Calculated properties

crystal; symmetry; case; functional; remark; D(E) averaged from about 0.4 eV below to about 0.4 eV above E_F [states/eV per atom]
La₃Y₂Bi₄Sb; Imm2, No. 44; -; vdW-DF-C09; -; 0.202
PtNiGe₂; P2₁/m, No. 11; -; r²SCAN; -; 0.335
Mo₅Ag₂; I4/mmm, No. 139; Zn(Ag), 25% Zn; WC; -; 0.809
WIr₂Pd; P-6m2, No. 187; Ag(Pd), under +0.75% of biaxial strain in the (0001) plane, 1 in 9; GGA-PBEsol; -; 0.706
Sc₂PBi; R3m, No. 160; P(Bi)⁰, 28-atom cell; N12; -; 0.666
beta1-Ni₃Si; -; Ir(Ni), 1 in 24; r²SCAN; -; 0.637
Ti₂MoSb; P4/mmm, No. 123; Ta(Ti), 1 in 16; AM05; -; 0.729
SrAg2BiF8; P-1; neutral F vacancy (next to 1 Ag, 1 Bi and 1 Sr), 36-atom cell; HSE; doubtful: the average over energy may be far from the value at the Fermi level itself, and can even change the other way; 0.352
BaTa₅O₈; P4/m, No. 83; -; GGA-PBEsol; -; 0.167
V₅Ru₆Si; Cmmm, No. 65; Vac(V)⁰ (next to 8 Ru and 6 V), 36-atom cell; GGA-PBEsol; -; 0.912
Y₂AgSn; P4/mmm, No. 123; Au(Ag), 1 in 8; r2SCAN+rVV10; -; 0.712
Nb₄AlC₃ MAX phase; -; Cd(Nb) (3-fold site), 12.5% Cd; optB86b-vdW; -; 0.332
La2Sb; Pnma; -; vdW-DF3-opt2; -; 1.102
BaCuO₂; P3₁21, No. 152; -; HSE; -; 0.349
PtNi₆AgAl₈; Cmmm, No. 65; V(Ni)⁰ (site 1 of 3), 32-atom cell; HSE; -; 0.281
CdSn₂Te₃; I4/mmm, No. 139; V(Sn)⁰, 30-atom cell; rev-vdW-DF2; -; 0.308